Calculated properties

When a Zn substitutional on Al in Al2Te2Se (space group C222_1) is calculated with the study of a defect (r2SCAN+rVV10, against HSE06's band edges, with one trapped carrier's self-interaction removed), the defect's formation energy in mid-gap, under the growth that favours it is 0.13 eV. We ran the study of a defect (r2SCAN+rVV10, against HSE06's band edges) on an O substitutional on N in B25C6N25 (space group P1) and found that its defect's formation energy in mid-gap, under the growth that favours it is 1.17 eV. When a Mg substitutional on Lu in YLu3S6 (space group Fdd2) is calculated with the study of a defect (r2SCAN, against HSE06's band edges, with one trapped carrier's self-interaction removed), the defect's formation energy in mid-gap, under the growth that favours it is 0.58 eV. When a K substitutional on Sr in HgSrO2 (space group R-3m) is calculated with the study of a defect (r2SCAN, against HSE06's band edges, with one trapped carrier's self-interaction removed), the defect's formation energy in mid-gap, under the growth that favours it is 0.89 eV. We ran the study of a defect (r2SCAN+rVV10, against HSE06's band edges) on a H interstitial in AlHgSiAs3 (space group C222) and found that its defect's formation energy in mid-gap, under the growth that favours it is 1.48 eV. When a N substitutional on O in Ag3SO4 (space group Fm-3m) is calculated with the study of a defect (r2SCAN, against HSE06's band edges, with one trapped carrier's self-interaction removed), the defect's formation energy in mid-gap, under the growth that favours it is 3.02 eV. When a Zn substitutional on Al in AlCsTe2 (space group C2/c) is calculated with the study of a defect (r2SCAN+rVV10, against HSE06's band edges, with one trapped carrier's self-interaction removed), the defect's formation energy in mid-gap, under the growth that favours it is -0.08 eV. When a H interstitial in Ga36AsN35 (space group P3m1) is calculated with the study of a defect (r2SCAN, against HSE06's band edges), the defect's formation energy in mid-gap, under the growth that favours it is 1.80 eV. When a H interstitial in IrSbTe (space group P2_13) is calculated with the study of a defect (r2SCAN+rVV10, against HSE06's band edges), the defect's formation energy in mid-gap, under the growth that favours it is 1.13 eV. We ran the study of a defect (r2SCAN, against HSE06's band edges, with one trapped carrier's self-interaction removed) on a Ba substitutional on Rb in BeRb2SiO4 (space group F-43m) and found that its defect's formation energy in mid-gap, under the growth that favours it is 0.45 eV. When a Ca substitutional on La in TaLa2SrS6Cl (space group P2_1) is calculated with the study of a defect (r2SCAN, against HSE06's band edges, with one trapped carrier's self-interaction removed), the defect's formation energy in mid-gap, under the growth that favours it is 0.70 eV. When a H interstitial in Al2InSb3 (space group Cc) is calculated with the study of a defect (r2SCAN+rVV10, against HSE06's band edges), the defect's formation energy in mid-gap, under the growth that favours it is 1.65 eV. We ran the study of a defect (r2SCAN+rVV10, against HSE06's band edges, with one trapped carrier's self-interaction removed) on a Sb substitutional on Se in SnMgSe2 (space group Pnma) and found that its defect's formation energy in mid-gap, under the growth that favours it is 1.25 eV. We ran the study of a defect (r2SCAN, against HSE06's band edges) on a Li interstitial in calcite-type AlBO3 (space group R-3c) and found that its defect's formation energy in mid-gap, under the growth that favours it is 3.09 eV and its mid-gap cost of interstitial Li from its element is 1.14 eV. We ran the study of a defect (r2SCAN, against HSE06's band edges) on a H interstitial in AlGa3SbAs3 (space group Pmm2) and found that its defect's formation energy in mid-gap, under the growth that favours it is 1.93 eV. When a H interstitial in Bi4Sr9Ba3I4Br8 (space group C2) is calculated with the study of a defect (r2SCAN, against HSE06's band edges), the defect's formation energy in mid-gap, under the growth that favours it is 1.20 eV. When an Al substitutional on Si in GaLiSi2N4 (space group I-4) is calculated with the study of a defect (r2SCAN, against HSE06's band edges, with one trapped carrier's self-interaction removed), the defect's formation energy in mid-gap, under the growth that favours it is 1.08 eV. We ran the study of a defect (r2SCAN+rVV10, against HSE06's band edges, with one trapped carrier's self-interaction removed) on a Sb substitutional on Te in Mg2KHTe2 (space group P4/mmm) and found that its defect's formation energy in mid-gap, under the growth that favours it is 0.87 eV. When a P substitutional on S in HfCdCu2S4 (space group I-4) is calculated with the study of a defect (r2SCAN, against HSE06's band edges), the defect's formation energy in mid-gap, under the growth that favours it is 1.55 eV. When a H interstitial in AlZn2AgSe4 (space group I-4) is calculated with the study of a defect (r2SCAN, against HSE06's band edges), the defect's formation energy in mid-gap, under the growth that favours it is 1.69 eV. When a H interstitial in AlNbCs4Sb4 (space group I222) is calculated with the study of a defect (r2SCAN+rVV10, against HSE06's band edges), the defect's formation energy in mid-gap, under the growth that favours it is 1.17 eV. We ran the study of a defect (r2SCAN+rVV10, against HSE06's band edges) on a H interstitial in ordered Ga0.75Al0.25Sb (space group P-43m) and found that its defect's formation energy in mid-gap, under the growth that favours it is 1.90 eV. We ran the study of a defect (r2SCAN+rVV10, against HSE06's band edges) on a H interstitial in K3SbO (space group Cm) and found that its defect's formation energy in mid-gap, under the growth that favours it is 0.86 eV. When a H interstitial in Be2GeSiAs4 (space group Pc) is calculated with the study of a defect (r2SCAN, against HSE06's band edges), the defect's formation energy in mid-gap, under the growth that favours it is 1.98 eV.